First-principles data

| crystal | case | functional | result |
|---|---|---|---|
| diamond cubic silicon | nearest-neighbor N_Si–V_Si pair, charge state +1, C_3v symmetry | RPBE at r2SCAN's lattice | mean N–Si distance over 3 neighbors of the defect N atom in a 64-site cell with one k-point 1.848 Å |
| 4H-silicon carbide | nearest-neighbor N_C–V_C pair, 4H, q = 0, Cs symmetry | HSE06 at r2SCAN's lattice | mean separation of the defect's nitrogen atom from 3 neighbouring silicon atoms 1.799 Å |